Calculated properties

transition-state theory on HSE06-D3(BJ)//r²SCAN+rVV10 run on Cu2O(100) with 5.6 bridging OH per nm² (a model of copper's native oxide), bis(ethylcyclopentadienyl)ruthenium adsorbed on a full inhibitor layer of aniline (bound by aniline + OH* → C6H6N* + H2O; 4.2 per nm²), less one molecule per cell,, 1.43 nm² cell, gas at 10 Pa (remark: not checked against measurements; with estimated vibrations) finished: lg θ_eq for molecular adsorption at 250 °C, with no reactions considered = -7.0
DFT (r2SCAN) run on interstitial H in amorphous In-Ga-Zn oxide (In:Ga:Zn = 5:1:6), 162-atom sample no. 1, Fermi level at the conduction band minimum, against ½H2 (remark: a learned potential made the glass; the activation energy is too high, to judge by measurements) finished: combined formation (lowest) and long-range migration energy, E_f + E_b, in the +1 charge state = -0.25 eV
ωB97M-V//ωB97X-D3(BJ) run on protonolysis reaction SiCl(CH3)3(g) + HCOOH(g) → Si(CH3)3(OCHO)(g) + HCl(g) (remark: this method missed its lab check on activation energies) finished: activation enthalpy at 298 K relative to the separated reactants on the singlet surface = 93.3 kJ/mol
r²SCAN+rVV10//rev-vdW-DF2 run on reaction Rh(C2H4)2(acac)(g) + 3 NH3(g) → Rh(s) + 2 C2H4(g) + 3 HCN(g) + 2 CO(g) + 13/2 H2(g), acac: acetylacetonate (remark: this method missed its lab check, putting depositions too far uphill) finished: electronic energy of reaction = 10.99 eV, reaction free energy ΔG(T = 200 °C, p_i = 1 bar for each gas) = 2.93 eV, reaction free energy ΔG(T = 300 °C, p_i = 1 bar for each gas) = 1.60 eV, reaction free energy ΔG(T = 400 °C, p_i = 1 bar for each gas) = 0.27 eV